With DFT-r2SCAN, we obtain for Nb4SiC2 (Cmcm) a bulk modulus B0 of 239 GPa. With DFT-r2SCAN, we obtain for LiSrAs (Pnma) a bulk modulus B0 of 42 GPa. With DFT-r2SCAN, we obtain for Ba3Ge16Ir4 (#139) a bulk modulus B0 of 93 GPa. Calculations on CaLaGa3 (Cmcm) with DFT-r2SCAN yield a bulk modulus B0 of 56 GPa. Calculations on AlPt8 (#139) with DFT-r2SCAN yield a bulk modulus B0 of 262 GPa. Calculations on AlMgNiRu (#216) with DFT-r2SCAN yield a bulk modulus B0 of 158 GPa. Calculations on Ca2N2S (#15) with DFT-r2SCAN yield a bulk modulus B0 of 64 GPa. Calculations on Rb3Cr(OH)6 (R-3c) with r2SCAN+U yield a bulk modulus B0 of 28 GPa. Calculations on Cu2In3Ga (P-4m2) with DFT-r2SCAN yield a bulk modulus B0 of 74 GPa. With DFT-r2SCAN, we obtain for LaTaIr2Al (I-4m2) a bulk modulus B0 of 156 GPa. Calculations on Bi5O9Sr (#1) with r2SCAN+rVV10 yield a bulk modulus B0 of 61 GPa. With DFT-r2SCAN, we obtain for Al8HfSc3 (#160) a bulk modulus B0 of 103 GPa. With DFT-r2SCAN, we obtain for LaSn4 (#74) a bulk modulus B0 of 55 GPa. With DFT-r2SCAN, we obtain for Mg2PdSc2 (#139) a bulk modulus B0 of 62 GPa. Calculations on Sr2Sb3 (P21/c) with r2SCAN+rVV10 yield a bulk modulus B0 of 36 GPa. With r2SCAN+rVV10, we obtain for CdRbTbTe3 (#63) a bulk modulus B0 of 23 GPa.